Simulation summary

## PtAuSb4 (space group P2_1/c)
DFT-r2SCAN results
remark: metallic, and in good metals electrons carry most of the heat
bulk over shear modulus: 2.13
longitudinal sound speed: 3.93 km/s
transverse sound speed: 2.11 km/s
mean sound speed: 2.36 km/s
Debye temperature: 243 K
minimum lattice thermal conductivity: 0.54 W/(m K)